Simulation summary

NbYSi in I4/mmm, No. 139 was studied in DFT-r2SCAN, where its largest spin moment within a sphere equals 0.18 μB.
TiInK$_{2}$I$_{6}$ in P1, No. 1 was studied in r²SCAN+U+rVV10, where its largest spin moment within a sphere equals 0.99 μB.